Calculated properties

Q: What does r2SCAN+rVV10 give for C28H18N4O8Zn2 (P-1)?
A: The band gap pressure coefficient is -133 meV/GPa, the calculated dE_g/d ln V is 1.80 eV and the K is 13.5 GPa.

Task: estimate the HSE06 result for monoclinic Cl4 F2 K2 V1 (C2/m).
Answer: calculated smallest valence-to-conduction band separation at the same k-point 3.02 eV

Task: estimate the r2SCAN+U result for Mg2FeWO6 (P1).
Answer: average net Bader charge per Mg atom 1.76 e, average net Bader charge per Fe atom 1.50 e, average net Bader charge per W atom 3.19 e and average net Bader charge per O atom -1.37 e

Task: estimate the r²SCAN result for tetragonal Au2 Er5 Sb1 (I4/mcm).
Answer: PDOS(E$_F$) of erbium 5d orbitals per eV per atom of Er 0.88, PDOS(E$_F$) of gold 5d orbitals per eV per atom of Au 0.072, PDOS(E$_F$) of antimony 5s orbitals per eV per atom of Sb 0.015 and PDOS(E$_F$) of antimony 5p orbitals per eV per atom of Sb 0.15

Task: estimate the r²SCAN result for La2Pd4AgGa3 (P-4m2).
Answer: L* (CIELAB colour) 77, colour parameter a* 2, color parameter b* 5 and C* 6

Q: What does r²SCAN give for K2HgGeO4 (I-4)?
A: The formation enthalpy is -1.52 eV/atom.

Q: What does r²SCAN give for cubic Cu4 Pt1 Sc1 (F$\bar{4}$3m)?
A: The average QTAIM atomic volume of Sc is 10.1 Å^3, the average QTAIM atomic volume of Pt is 21.3 Å^3 and the average QTAIM atomic volume of Cu is 12.1 Å^3.

Task: estimate the r2SCAN+rVV10 shifted to the HSE06 gap result for Rb5LaO4 (Pmmn).
Answer: long-wavelength refractive index 1.72, optical permittivity ε$_{opt}$ 2.95, refractive index at 589 nm 1.76, long-wavelength refractive-index anisotropy 0.021, optical anisotropy Δn (589 nm) 0.024 and Abbe coefficient 23